Calculated properties

1. α-GaN, Mn–N complex (Mn_Ga–N_i), charge 0, spin 5/2, about C1 symmetry, nucleus: N with 1 N at 1.30 Å, 1 Ga at 1.85 Å and 1 Mn at 1.89 Å, part of the defect, 1.89 Å from the atom with the most spin: PBEsol on HSE06 geometries (remark: a state with opposed spins is lower; not HSE06's ground state) ¹⁴N isotropic hyperfine coupling constant 2.76 MHz, axial part b of the ¹⁴N hyperfine interaction (A∥ = a_iso + 2b) 6.04 MHz, ¹⁴N NQCC -1.36 MHz, net spin within the atom's Voronoi cell 0.506 electrons
2. clean TiN(100) slab, C atom (bonded to 3 H and B, and to Ti of the surface; one of 2 alike) of intact adsorbed BMe3, coverage 0.86 per nm²: r²SCAN ΔSCF on r²SCAN+rVV10 geometries (remark: not checked against measurements) initial-state part of the C 1s shift (relative to C bonded to 3 H and B in gaseous BMe3, after adding the adsorbate-free surface's work function) -0.08 eV
3. SiH3SiH2SiH2/IrSi(011) (b < a < c setting, Si-terminated) with 5.1 F/nm² preadsorbed, 1.57 nm² cell: RPBE//rev-vdW-DF2 (remark: the same calculation in rev-vdW-DF2 missed its lab check on clean surfaces) formation energy (reference species: SiH4(g), H2(g)) -0.46 eV
4. amorphous In-Ga-Zn-O (In:Ga:Zn = 4:1:1), O atom (of a hydroxyl; neighbours In at 2.20 Å (which has 6 O), In at 2.32 Å (6 O); H at 0.980 Å; 0.98 Å from the defect) at interstitial H (charge -1; as a hydroxyl; nearest metals In at 2.5 Å, In at 2.7 Å, In at 2.8 Å, In at 3.2 Å and In at 3.3 Å): LAK on r²SCAN geometries (remark: such values missed their lab check; a learned potential made the glass; metals trap two of the electrons, and in HSE06 such forms are almost never as stable as charge +1; includes a lasting rearrangement of the glass) ¹⁷O quadrupole coupling C_Q (eQV_zz/h) 6.02 MHz, η (EFG) 0.76
5. Y adatom on a freestanding 1T-phase PtSe2 monolayer: hybrid DFT (HSE06) (remark: the same atoms are lower as another defect; such values missed their lab check) (+/0) level relative to the valence band maximum 0.70 eV, (+/0) level's depth below the conduction band minimum 1.28 eV, ε(+1/0) − E_vac -5.43 eV, (0/-) level relative to the valence band maximum 1.15 eV, (0/-) level's depth below the conduction band minimum 0.82 eV, ε(0/-1) − E_vac -4.98 eV
6. hydroxylated wurtzite ZnO(0001) surface with 5.6 OH per nm² in bridge sites, Zn atom (in C2H5OZn; bonded to O, and to 2 O of the surface) of the adsorbed product of the step O-ZnEt* + H2O2 → O-Zn(OEt)* + H2O (earlier: ZnEt2 binds at O-H and loses Et as C2H6), coverage 0.92 per nm²: PBEsol ΔSCF on r²SCAN+rVV10 geometries (remark: not checked against measurements; the slab has an unscreened polarization field; the product may have lower forms) Zn 2p3/2 XPS shift relative to Zn bonded to 2 C in diethylzinc vapor -3.90 eV
7. Ge in #227, ordered substitutional alloy with Al occupying 1/16 of the Ge sites, neutral Ge15Al cell of symmetry F-43m, in tension along [111], other stresses relaxed: DFT (r2SCAN) (remark: not checked against measurements; earlier instabilities weren't tested) ideal tensile strength σ_ideal at the first Cauchy stress maximum 15.0 GPa, engineering strain corresponding to the ideal tensile strength 18.6 %, relative change in theoretical tensile strength σth vs. the pure host 2.8 %
8. the reaction ScCp2* + AlH(CH3)2Cl* → Sc(CH3)Cp2* + AlH(CH3)Cl* on Al/Sc-terminated Al3Sc(111): harmonic transition-state theory on RPBE//rev-vdW-DF2 (remark: an adsorbate's ring lies on the surface, and has nearly left its metal; only an estimate, as no saddle converged) log10 of the reverse reaction rate per site in s⁻¹ at unit coverages and 300 °C 8.1
9. Cu2O in Pn-3m, interstitial H, net spin 1 μB at charge 0 and 0 μB at charge -1, in a metastable form at charge 0: DD-r²SCAN (remark: one vibration describes it poorly; from an extrapolated curve; such values missed their lab check) Huang–Rhys factor for lattice relaxation after the charge-state change -1 → 0, evaluated in charge state 0 21
10. CCHCHCC(ads) → CCHCHC(ads) + C(ads) on Ir(100): harmonic transition-state theory on RPBE//rev-vdW-DF2 log10 of the forward rate constant in s⁻¹ at 200 °C -0.1, log10 of the forward rate constant in s⁻¹ at 300 °C 2.3, log10 of the forward rate constant in s⁻¹ at 400 °C 4.0, log10 of the reverse reaction rate per site in s⁻¹ at unit coverages and 300 °C -2.6
11. amorphous InGaZnO4, O atom (bonded to 1 Ga and 2 Zn; 2.63 Å from the defect) at an O vacancy with one H 2.1 Å away (charge -1; as H on metal; the missing O was bonded to 1 Ga and 2 Zn; the metals nearest to the vacant site are Zn at 1.4 Å, Ga at 1.6 Å, Zn at 2.8 Å, Zn at 3.4 Å and Zn at 3.6 Å): DFT (r2SCAN) (remark: such values missed their lab check; a learned potential made the glass; metals trap two of the electrons, and in HSE06 such forms are almost never as stable as charge +1) ¹⁷O quadrupole coupling C_Q (eQV_zz/h) 5.73 MHz, η (EFG) 0.51
12. reaction Co(iPr-dad)2* → Co(iPr-dad)* + iPr-dad* on Co/Si-terminated CoSi2(110), iPr-dad: 1,4-diisopropyl-1,4-diazabutadiene: RPBE//rev-vdW-DF2 saddle-point energy with respect to the gaseous reactant 1.99 eV
13. monoclinic HfO2 in #14, C–La complex (C_O–La_Hf), on the O site with 4 Hf neighbours at a mean 2.20 Å, net spin 1 μB at charge -2 and 0 μB at charge -3, in a metastable form at charge -3: hybrid DFT (HSE06) (remark: the pair isn't bound at some charges; the host also self-traps holes; such values missed their lab check) 0 K emission peak width (FWHM) for capture of a VBM hole by the -3 charge state 0.48 eV
14. free-standing HfO2 slab (parent phase: polar orthorhombic Pca21, orientation: (001), cation layers: 6), polar axis c, 1×2 cell, with 2 × (OH⁻ added on the positive face and H⁺ added on the negative face), doped with 1 Ca for Hf and 1 O vacancy per 52 Å² cell, dopants in the outermost cation layer at the polarization's negative face: PBEsol on r²SCAN+rVV10 geometries (remark: not checked against measurements; sensitive to the arrangement of H) doping-induced change in the vacuum level difference (positive polar surface minus negative polar surface) -0.92 eV
15. excess Fe atom dissolved in fluorosilicate glass (SiOF) at 7% F, mean over cells' lowest sites: PBEsol on r²SCAN geometries (remark: not checked against measurements; the glass is a bond-switching model) (2+/+) level relative to the valence band maximum 2.07 eV, (+/0) level relative to the valence band maximum 3.44 eV, (0/-) level relative to the valence band maximum 4.67 eV
16. amorphous In-Ga-Zn-O (In:Ga:Zn = 3:2:1), Ga atom (with a share of the trapped electrons; neighbours O at 1.85, 1.88 and 1.98 Å; nearest metal In at 2.88 Å; 1.82 Å from the defect) at an O vacancy (charge 0; the missing O was bonded to 1 In and 2 Ga; nearest metals In at 1.7 Å, Ga at 1.8 Å, Ga at 2.6 Å, Ga at 3.1 Å and In at 3.8 Å): HSE06 on r²SCAN geometries (remark: such values missed their lab check; a learned potential made the glass) ⁷¹Ga quadrupolar coupling constant C_Q 24.7 MHz, η (EFG) 0.78
17. clean (111) surface of aluminum, C atom (in CO; bonded to O, and to Al of the surface) of the adsorbed product of the step Co(C5H5)(CO)* → Co(C5H5)* + CO* (earlier: CoCp(CO)2 dissociates at its bond to CO), coverage 0.91 per nm²: RPBE ΔSCF on r²SCAN+rVV10 geometries (remark: its lab check passed, but had no case like this; the product may have lower forms) EB(C 1s) (EF = 0, calibrated to one experimental line) 285.55 eV
18. 4H-SiC, Be–P complex (Be_Si–P_Si), 4H polytype, charge 0, C1 symmetry, local vibrational mode: the highest of 3, mostly of atoms other than the defect's P and Be, in a phonon gap: DFT (r2SCAN) squared amplitude of the normalised mass-weighted eigenvector on a C atom 1.83 Å from the defect P, larger of 2 such values 0.32, lesser of the fractional contributions to the mode kinetic energy from the 2 C neighbours 1.83 Å away from the P of the defect 0.25, kinetic energy fraction of the mode localized on a C neighbor at 1.84 Å from the defect P 0.19
19. alpha-quartz SiO2 in #154, Hf–Hf complex (Hf_Si–Hf_Si), in its lowest form at each charge: hybrid DFT (HSE06) (remark: the supercell may bias an open shell's anisotropy; depends on the cell's size; not checked against measurements) lowest eigenvalue of the elastic dipole tensor in charge state +1, with the Fermi level at the VBM (positive for lattice expansion) -3.6 eV, intermediate principal component of the defect elastic dipole in charge state +1, Fermi energy at the valence-band maximum, positive for a defect that expands the host 1.8 eV, largest principal elastic dipole component, q = +1, Fermi level referenced to and set at the VBM (positive sign for lattice dilation) 12.6 eV
20. Ti substituting for Al at the Σ9 (221)[1-10] symmetric tilt grain boundary in CsCl-type NiAl, 1.35 solute atoms per nm²: LAK + Landauer transport (remark: the same calculation in r2SCAN missed its lab check on pure metals' clean boundaries; a lower structure may exist; may not be converged) additional specific resistance due to the solute 0.030 fΩ m², area-normalized resistance 1.21 fΩ m², average electron reflection coefficient 56.1 %, ballistic Landauer conductance per unit area 0.4647 ×10¹⁵ S/m²
21. AlMo3 in #223, Cr3Si-type structure, in shear on (001) along [010], other stresses relaxed: DFT (r2SCAN) Cauchy shear stress τ under 21% shear deformation 20.0 GPa, Cauchy shear stress τ under 24.5% shear deformation 22.0 GPa, Cauchy shear stress τ under 28% shear deformation 23.4 GPa, Cauchy shear stress τ under 31.5% shear deformation 24.1 GPa, Cauchy shear stress τ under 35% shear deformation 24.0 GPa, Cauchy shear stress τ under 38.5% shear deformation 23.3 GPa
22. the reaction SiH2I2* → SiH2I* + I* on Si-terminated TaSi2(10-12) precovered with 9.2 Cl per nm², 1.53 nm² cell: harmonic transition-state theory on optB88-vdW//rev-vdW-DF2 (remark: the same calculation in rev-vdW-DF2 missed its lab check on clean surfaces' barriers; the surface itself rearranges; the layer rearranges into a lower form than its reference; it may split as it lands; the layer has a lower arrangement that the search missed; the barrier may be too high, as the path starts above the reactants' lowest state; counts from the reactant's rearranged layer; the top may be too high, as its layer is in a higher form than the reactant's; may include a further rebuilding of the surface; the layer is metastable; DFT didn't follow the whole path) log10 of the forward rate constant in s⁻¹ at 200 °C -14.8, log10 of the forward rate constant in s⁻¹ at 300 °C -10.2, log10 of the forward rate constant in s⁻¹ at 400 °C -7.0
23. bare (010) surface of β-Ga2O3, reaction Ga(tfac)* + Htfac(g) → Ga(tfac)2* + H* (on O) (tfac = trifluoroacetylacetonate) at a top Ga atom (originally bonded to 3 O), 1.37 nm² cell: ωB97M-V//r²SCAN+rVV10 (remark: not checked against measurements; a state may be metastable; crowded by its periodic images; the surface is metastable, as it has a lower form) energy of reaction for ligand uptake -2.36 eV
24. wurtzite AlN in #186, Li–Sc complex (Li_Al–Sc_Al), charge 0, spin 1, about Cs symmetry, nucleus: Al with 4 N at 1.87 to 1.89 Å, 1.89 Å from the atom with the most spin, mean of 2 alike: r²SCAN on HSE06 geometries e²qQ/h of ²⁷Al 3.20 MHz, net spin within the atom's Voronoi cell -0.003 electrons